Calculated properties

DFT-r2SCAN gives Zn8Cu4Y (I4/mmm) a lightness in the CIE L*a*b* color space of 84, a colour parameter a* of 0.00, a CIE 1976 b* coordinate of 11 and a CIELAB chroma C* of 11.

DFT-r2SCAN predicts that Al2Ni3Y (P6/mmm) has a lightness in the CIE L*a*b* color space of 82, a colour parameter a* of 1, a CIE 1976 b* coordinate of 15 and a CIELAB chroma C* of 15.

DFT-r2SCAN gives Ag4Sc3Ge2 (P-62m) a lightness in the CIE L*a*b* color space of 78, a colour parameter a* of -5, a CIE 1976 b* coordinate of 1 and a CIELAB chroma C* of 5.

DFT-r2SCAN predicts that Cu9Mg2La (P6_3/mmc) has a lightness in the CIE L*a*b* color space of 83, a colour parameter a* of 6, a CIE 1976 b* coordinate of 4 and a CIELAB chroma C* of 8.

DFT-r2SCAN gives AuPd2Sr2 (Immm) a lightness in the CIE L*a*b* color space of 73, a colour parameter a* of 3, a CIE 1976 b* coordinate of 5 and a CIELAB chroma C* of 6.

DFT-r2SCAN predicts that Al2Cu3Lu (Cmmm) has a lightness in the CIE L*a*b* color space of 75, a colour parameter a* of 2, a CIE 1976 b* coordinate of 3 and a CIELAB chroma C* of 4.

DFT-r2SCAN predicts that SnY (Pnma) has a lightness in the CIE L*a*b* color space of 73, a colour parameter a* of 2, a CIE 1976 b* coordinate of -1 and a CIELAB chroma C* of 2.

DFT-r2SCAN predicts that In13Ir4Ba2 (Cmc2_1) has a lightness in the CIE L*a*b* color space of 78, a colour parameter a* of 0.00, a CIE 1976 b* coordinate of 2 and a CIELAB chroma C* of 2.

DFT-r2SCAN gives Zr3Rh2IrAl3 (P-62m) a lightness in the CIE L*a*b* color space of 78, a colour parameter a* of 1, a CIE 1976 b* coordinate of 1 and a CIELAB chroma C* of 2.

DFT-r2SCAN predicts that Ti4Ir5Ga (P4/mmm) has a lightness in the CIE L*a*b* color space of 79, a colour parameter a* of -1, a CIE 1976 b* coordinate of 2 and a CIELAB chroma C* of 2.

DFT-r2SCAN predicts that BaSrIn6 (P-6m2) has a lightness in the CIE L*a*b* color space of 83, a colour parameter a* of -1, a CIE 1976 b* coordinate of 4 and a CIELAB chroma C* of 4.

DFT-r2SCAN gives Bi3AlHf2 (P-4m2) a lightness in the CIE L*a*b* color space of 76, a colour parameter a* of -3, a CIE 1976 b* coordinate of -1 and a CIELAB chroma C* of 4.

DFT-r2SCAN gives Mg4Sb2N (I4/mmm) a lightness in the CIE L*a*b* color space of 55, a colour parameter a* of -1, a CIE 1976 b* coordinate of -14 and a CIELAB chroma C* of 14.

DFT-r2SCAN gives Ga4Rh5Sc (P4/mmm) a lightness in the CIE L*a*b* color space of 74, a colour parameter a* of 0.00, a CIE 1976 b* coordinate of 2 and a CIELAB chroma C* of 2.

DFT-r2SCAN gives Co3Fe (I4/mmm) a lightness in the CIE L*a*b* color space of 83, a colour parameter a* of -1, a CIE 1976 b* coordinate of 6 and a CIELAB chroma C* of 6.

DFT-r2SCAN gives AuCaGe2 (Cmcm) a lightness in the CIE L*a*b* color space of 71, a colour parameter a* of 8, a CIE 1976 b* coordinate of -2 and a CIELAB chroma C* of 9.

DFT-r2SCAN predicts that Rh2NiLa2 (Cmce) has a lightness in the CIE L*a*b* color space of 78, a colour parameter a* of 2, a CIE 1976 b* coordinate of 0.00 and a CIELAB chroma C* of 2.

DFT-r2SCAN gives Y5Pd4Ge6 (Immm) a lightness in the CIE L*a*b* color space of 74, a colour parameter a* of 0.00, a CIE 1976 b* coordinate of 0.00 and a CIELAB chroma C* of 0.00.

DFT-r2SCAN predicts that Al4Ag6Ba (P-6m2) has a lightness in the CIE L*a*b* color space of 84, a colour parameter a* of 3, a CIE 1976 b* coordinate of 1 and a CIELAB chroma C* of 3.

DFT-r2SCAN predicts that AlPt6Mg (P4/mmm) has a lightness in the CIE L*a*b* color space of 83, a colour parameter a* of -4, a CIE 1976 b* coordinate of -4 and a CIELAB chroma C* of 5.

DFT-r2SCAN gives Au5Zn3 (Cmmm) a lightness in the CIE L*a*b* color space of 87, a colour parameter a* of 2, a CIE 1976 b* coordinate of 7 and a CIELAB chroma C* of 7.

DFT-r2SCAN gives Cu2PdMg8 (C2/m) a lightness in the CIE L*a*b* color space of 91, a colour parameter a* of 1, a CIE 1976 b* coordinate of 1 and a CIELAB chroma C* of 1.

DFT-r2SCAN gives Ag4MgSc (C2/m) a lightness in the CIE L*a*b* color space of 76, a colour parameter a* of 5, a CIE 1976 b* coordinate of 1 and a CIELAB chroma C* of 5.

DFT-r2SCAN gives Ru3Lu3Ce (R3m) a lightness in the CIE L*a*b* color space of 78, a colour parameter a* of 0.00, a CIE 1976 b* coordinate of 3 and a CIELAB chroma C* of 3.

DFT-r2SCAN gives GaZn2AgSc4 (R-3m) a lightness in the CIE L*a*b* color space of 74, a colour parameter a* of 2, a CIE 1976 b* coordinate of 0.00 and a CIELAB chroma C* of 2.

DFT-r2SCAN gives AlIrFe2 (F-43m) a lightness in the CIE L*a*b* color space of 81, a colour parameter a* of -1, a CIE 1976 b* coordinate of 11 and a CIELAB chroma C* of 11.

DFT-r2SCAN gives Ga4Zr8CN3 (P-3m1) a lightness in the CIE L*a*b* color space of 78, a colour parameter a* of -2, a CIE 1976 b* coordinate of 0.00 and a CIELAB chroma C* of 2.

DFT-r2SCAN predicts that Ti2PdZn (I4/mmm) has a lightness in the CIE L*a*b* color space of 76, a colour parameter a* of -1, a CIE 1976 b* coordinate of 2 and a CIELAB chroma C* of 2.

DFT-r2SCAN gives CuNi2Y5 (I4/mcm) a lightness in the CIE L*a*b* color space of 80, a colour parameter a* of -1, a CIE 1976 b* coordinate of 4 and a CIELAB chroma C* of 4.

DFT-r2SCAN predicts that Zn4PtPdTi2 (P-4m2) has a lightness in the CIE L*a*b* color space of 75, a colour parameter a* of 3, a CIE 1976 b* coordinate of 7 and a CIELAB chroma C* of 8.

DFT-r2SCAN gives Ni2CoTi6 (Amm2) a lightness in the CIE L*a*b* color space of 77, a colour parameter a* of 1, a CIE 1976 b* coordinate of -2 and a CIELAB chroma C* of 3.

DFT-r2SCAN predicts that Cu4La5As4O4Cl2 (I4/mmm) has a lightness in the CIE L*a*b* color space of 71, a colour parameter a* of -3, a CIE 1976 b* coordinate of 9 and a CIELAB chroma C* of 10.